formula, symmetry, theory, remark, energy of mixing from Zr3AlO and Zr3CrO in the Cmcm structure [meV/atom]
zirconium aluminum chromium oxide (Zr6AlCrO2), Amm2, WC, doubtful: it includes the strain energy of another functional's geometry, 5.480